First-principles data

Compound & Space group & System & Theory & Calculated band gap [eV] \\
\hline
AlCrTiC & No. 164 & P3m1 order with 17% unlike pairs & GGA-PBEsol & 0.00 \\
AlGaNAs & No. 156 & -1.6% biaxial strain in the (0001) plane & GGA-PBE & 0.00 \\